Na2MoO2S2 (C2/c) by LDA -> computed band-gap energy 1.87 eV